Calculated properties

PW91 run on HfSSe, 2D form, isotropic in-plane strain of +2.4% (remark: doubtful) finished: E_vac − E_CBM = 5.0 eV
DFT-PBEsol run on SnO, 2D form finished: E_vac − E_CBM = 2.5 eV
DFT-PBEsol run on BiGaTe3, sheet (remark: doubtful) finished: E_vac − E_CBM = 4.1 eV
HSE06@PBE run on GeBi2Te4, 2D form (remark: doubtful) finished: E_vac − E_CBM = 4.6 eV
hybrid DFT (HSE06) run on SnSe2, 2D form, isotropic in-plane strain of +1.5% finished: E_vac − E_CBM = 5.1 eV
DFT-PBEsol run on W2MoS5Se, 2D form, +1% uniaxial strain along the shortest lattice vector (remark: doubtful) finished: E_vac − E_CBM = 4.1 eV
DFT-PBEsol run on MoS2, 2D form, uniaxially strained in-plane by +1.6%, normal to a shortest lattice vector finished: E_vac − E_CBM = 4.2 eV
DFT (r2SCAN) run on Sb2SeTe2, 2D form, uniaxial strain of +3% parallel to the shortest primitive vector, no Poisson relaxation finished: E_vac − E_CBM = 4.6 eV
revPBE run on TlGaTe2, sheet, +1.5% uniaxial strain in its plane, at right angles to a shortest lattice vector (remark: doubtful) finished: E_vac − E_CBM = 3.9 eV
DFT-PBE run on NiCl2, 2D form finished: E_vac − E_CBM = 5.5 eV
DFT-PBEsol run on GeSe, 2D form, isotropic in-plane strain of -1.5% finished: E_vac − E_CBM = 3.4 eV
DFT (LDA) run on SnPtSe4, sheet, +2.4% uniaxial strain in its plane, at right angles to a shortest lattice vector, other dimensions held finished: E_vac − E_CBM = 4.8 eV